Calculated properties

Sn2Pb2SSe2Te in Pmmm, #47; DFT-LDA (remark: doubtful: the cell and its end members may not have kept one structure); energy relative to the composition-weighted average of Pb4SSe2Te and Sn4SSe2Te in their Pmmm forms 3.864 meV per atom